DFT results

compound & case & method & remark & ΔE_sub [eV] \\
\hline
Zr3HfSe8 & Cl substituting for Se (site 2 of 6) in a sheet, 1 in 24 & LDA & doubtful: it includes the strain energy of another functional's geometry & -0.5 \\